bixbyite indium oxide [Ia-3, No. 206], Au atom occupying an In lattice site, charge +1, spin 1/2, on the In site with 6 O at a mean 2.18 Å, about Ci symmetry, nucleus: In with 6 O at 2.11 to 2.23 Å, 3.84 Å from the atom with the most spin, mean of 2 alike / r²SCAN on HSE06 geometries (remark: this charge is never the stable one; the isotropic part lacks core polarization) / ¹¹⁵In isotropic hyperfine constant: -4.45 MHz / anisotropic ¹¹⁵In hyperfine interaction constant b (A∥ = a + 2b): 0.58 MHz
zinc-blende InP [F-43m], S on P's site next to a vacancy of In, charge 0, spin 1, about Cs symmetry, nucleus: In with 4 P at 2.54 to 2.57 Å, 2.56 Å from the atom with the most spin, mean of 2 alike / DD-PBE0 on HSE06 geometries (remark: the ground state is unsure; the isotropic part lacks core polarization) / ¹¹⁵In isotropic hyperfine constant: -48.2 MHz / anisotropic ¹¹⁵In hyperfine interaction constant b (A∥ = a + 2b): -1.04 MHz
InGaZnO4 [P2/m], Rh on Ga's site, Ga and Zn ordered in rows, charge 0, spin 1, about Cs symmetry, nucleus: In with 6 O at 2.16 to 2.24 Å, 3.67 Å from the atom with the most spin / HSE (remark: the isotropic part lacks core polarization) / ¹¹⁵In isotropic hyperfine constant: 2.29 MHz / anisotropic ¹¹⁵In hyperfine interaction constant b (A∥ = a + 2b): 0.45 MHz
wurtzite GaN [P63mc], In on Ga's site next to a vacancy of Ga, charge -1, spin 1, about Cs symmetry, nucleus: In with 4 N at 2.04 to 2.19 Å, part of the defect, 4.57 Å from the atom with the most spin / DD-PBE0 on HSE06 geometries (remark: the isotropic part lacks core polarization) / ¹¹⁵In isotropic hyperfine constant: -20.2 MHz / anisotropic ¹¹⁵In hyperfine interaction constant b (A∥ = a + 2b): 1.24 MHz
wurtzite zinc oxide, complex formed by a Cu atom occupying a Zn lattice site and an In atom occupying a Zn lattice site, charge +1, spin 1/2, about C1 symmetry, nucleus: In with 4 O at 2.03 to 2.06 Å, part of the defect, 3.39 Å from the atom with the most spin / r²SCAN on HSE06 geometries (remark: rough, as it's sensitive to the k-mesh; the isotropic part lacks core polarization) / ¹¹⁵In isotropic hyperfine constant: -8.67 MHz / anisotropic ¹¹⁵In hyperfine interaction constant b (A∥ = a + 2b): 0.40 MHz
cassiterite (tin dioxide), In atom occupying a Sn lattice site, charge 0, spin 1/2, about Cs symmetry, nucleus: In with 6 O at 2.09 to 2.29 Å, part of the defect, 2.29 Å from the atom with the most spin / r²SCAN on HSE06 geometries (remark: the isotropic part lacks core polarization) / ¹¹⁵In isotropic hyperfine constant: -52.1 MHz / anisotropic ¹¹⁵In hyperfine interaction constant b (A∥ = a + 2b): -1.54 MHz
monoclinic hafnium oxide, complex formed by an In atom occupying a Hf lattice site and a Ta atom occupying a Hf lattice site, charge -1, spin 1/2, about C1 symmetry, nucleus: In with 7 O at 2.11 to 2.41 Å, part of the defect, 3.27 Å from the atom with the most spin / PBEsol on HSE06 geometries (remark: the isotropic part lacks core polarization) / ¹¹⁵In isotropic hyperfine constant: 394 MHz / anisotropic ¹¹⁵In hyperfine interaction constant b (A∥ = a + 2b): 0.81 MHz